monoclinic Au4N3BrCl2 [C2, monoclinic] by SCAN (remark: doubtful: it includes the strain energy of another functional's geometry) → excess enthalpy over a mechanical mixture of C2 Au4N3Cl3 and C2 Au4N3Br3 -8.744 meV/atom